DFT results

zirconium molybdenum carbide (ZrMoC₂) in P4/mmm, #123 was studied in LDA (remark: doubtful: it includes the strain energy of another functional's geometry), where its formation energy from the elements equals -0.42 eV per atom.
Within PBE+U, LiZnCoF6 in P42nm is found to have a formation energy from the elements of -2.58 eV per atom.
Within PBE, the Li-Ag compound Li₃Ag in Fm-3m, #225 is found to have a formation energy from the elements of -0.16 eV per atom.
Within PBEsol, the La-Pd compound LaPd₅ in P6/mmm, #191 is found to have a formation energy from the elements of -0.54 eV per atom.